First-principles data

crystal; method; remark; energy required to break the bond at T = 0 K [eV]
gas-phase dissociation Si(SiMe3)F3 → SiF3 + SiMe3; B2GP-PLYP-D3(BJ)//ωB97X-D3(BJ); not checked against measurements; 3.70
reaction CFCl2(g) → CFCl(g) + Cl(g); B2GP-PLYP-D3(BJ)//ωB97X-D3(BJ); not checked against measurements; 2.56